DFT results

Crystal, Space group, Case, Theory, Remark, net spin moment [μB/atom]
SnNiPd, P4₂/mmc, using the CuNiSn cell parameters, DFT-PBEsol, -, 0.00
AlCr, Cmcm, -, DFT-r2SCAN, -, 0.53
BaSrCrTaO6, F-43m, at 8 GPa, DFT-r2SCAN, not the ground state, 0.30
In₂Sc₃GdN₆, P3m1, -, PBEsol+SOC, -, 0.58
Mn₂Ge₃S₂Se₃, R3m, at p = 0.5 GPa, DFT-r2SCAN, -, 1.00
Co3PtN, Pm-3m, -1% biaxial strain in the (001) plane, r2SCAN+rVV10, -, 1.11
AuMn₂C, C2/m, -, PBEsol+SOC, -, 1.28
Gd3ScO, Pm-3m, +2.4% biaxial strain in the (001) plane, DFT-HSE06, not the ground state, 4.95
W₂CrCN₂, C2, at p = 5 GPa, DFT-r2SCAN, -, 0.28
GaCo₅, Cmmm, -, optB88-vdW, -, 1.08
VMnIrNi, Pmmm, +2% uniaxial strain along [100], DFT-r2SCAN, doubtful, 0.61
Ti2Mn2Ru, R-3m, -, DFT-r2SCAN, doubtful, 0.92